Calculated properties

Q: What does HISS give for an O vacancy with added NH near the a-HfO₂/a-In₂O₃ interface (at a depth of 1.0 Å in amorphous HfO₂ from interface 1) (remark: one site in one model; a lower structure may be missing; the passivant doesn't stay bonded at the defect; not checked against measurements)?
A: The binding energy (positive if bound) relative to a free NH radical, charge +2 before and after is 2.30 eV.

Q: What does HISS give for an O vacancy with added NH near the interface of amorphous SiO2 on amorphous InGaZnO4 (model 2) (0.4 Å into the amorphous SiO2 from interface 1) (remark: one site in one model; includes a wider rearrangement of the stack; not checked against measurements)?
A: The binding energy (positive if bound) relative to a free NH radical, charge 0 before and after is 5.01 eV, the NH binding energy Eb (free-radical reference, EF at the a-InGaZnO₄ VBM, positive = bound) is 0.79 eV, the NH binding energy Eb (vs. free radical, positive = bound, EF at a-InGaZnO₄ midgap) is 4.34 eV and the energy gained on binding a free NH radical with the Fermi level at the bottom of the amorphous InGaZnO₄ conduction band is 5.01 eV.

Task: estimate the hybrid DFT (HSE06) result for an O vacancy with added NH near the a-Al₂O₃/a-InGaZnO₄ interface (at a depth of 0.7 Å in amorphous InGaZnO₄ from interface 2) (remark: one site in one model; a lower structure may be missing; the passivant doesn't stay bonded at the defect; includes a wider rearrangement of the stack; not checked against measurements).
Answer: binding energy (positive if bound) relative to a free NH radical, charge +2 before and after 2.55 eV and NH binding energy Eb (vs. free radical, positive = bound, EF at a-InGaZnO₄ midgap) 2.55 eV

Q: What does hybrid DFT (HSE06) give for an O vacancy with added NH near the interface of amorphous HfO2 on amorphous InGa3Zn2O8 (0.2 Å into the amorphous HfO2 from interface 1) (remark: one site in one model; includes a wider rearrangement of the stack; a lower structure may be missing; the passivant doesn't stay bonded at the defect; not checked against measurements)?
A: The binding energy (positive if bound) relative to a free NH radical, charge +2 before and after is 1.97 eV, the NH binding energy Eb (free-radical reference, EF at the a-InGa₃Zn₂O₈ VBM, positive = bound) is 7.50 eV and the NH binding energy Eb (vs. free radical, positive = bound, EF at a-InGa₃Zn₂O₈ midgap) is 4.64 eV.

Task: estimate the DFT (r2SCAN) result for an O vacancy with added NH near the a-HfO₂/a-InGaZn₄O₇ interface (at a depth of 0.2 Å in amorphous HfO₂ from interface 1) (remark: one site in one model; not checked against measurements).
Answer: binding energy (positive if bound) relative to a free NH radical, charge 0 before and after 6.40 eV